compound, symmetry, case, theory, remark, result
La3Ga2Ge4(010) surface, "C2/m, No. 12", t_film = 8.5 Å, PET-MAD-S 1.6 (machine-learned potential), -, surface formation energy 0.79 J m⁻²
Li4SeO5(001) surface, "C2/c, No. 15", t_film = 15.5 Å, HSE06, -, computed VBM–CBM gap 4.86 eV
Pb3SSeTe, "P3m1, No. 156", -, r2SCAN+rVV10, -, computed largest energy gap near the Fermi level 0.715 eV; computed E_LUMO − E_HOMO 0.715 eV
Ca2IrCuN, "P4/mmm, No. 123", "Ru substituting for Ir, sublattice concentration 1/6", PBEsol, -, ΔE_sub 0.59 eV
Ti4NbGa3(101) surface, "I4/mcm, No. 140", t_film = 4.5 Å, PBEsol, -, net spin moment 0.00 μ_B/atom
FeCuO3(0001) surface, "R-3, No. 148", t_film = 9.1 Å, LDA+U, not the ground state, maximum local spin moment 3.411 μ_B
ZrSSe, Pnma, "(010) surface, 5.8 Å film", PBEsol, -, ionisation energy 4.95 eV
Mg3MnSn2Br18, P-1, -, PBEsol, doubtful: it relaxed to a cell whose proportions differ from the given one's by over 8%, computed VBM–CBM gap 0.71 eV
Ce2PtRh5B2, "I4/mmm, No. 139", -, r2SCAN, "doubtful: the average over energy may be far from the value at the Fermi level itself, and can even change the other way", electronic density of states near the Fermi level (within about 0.4 eV) 1.995 states/eV per atom
YSc3Cu4, "P4/mmm, No. 123", "neutral Y antisite on the Sc site (site 1 of 3), 32-atom simulation cell", r2SCAN, -, mean outward relaxation of the nearest neighbours around the defect 0.085 Å; maximum host-atom displacement Δr_max 0.085 Å
GdRu2B2, "Fddd, No. 70", -, PBEsol+U+SOC, -, electronic density of states near the Fermi level (within about 0.2 eV) 0.396 states/eV per atom; maximum local spin moment 6.864 μ_B; largest magnitude of the atomic orbital moment μL 0.002 μ_B
Ba7PbSi4O16, "Pm, No. 6", -, PBEsol, -, V/N 15.6 A^3/atom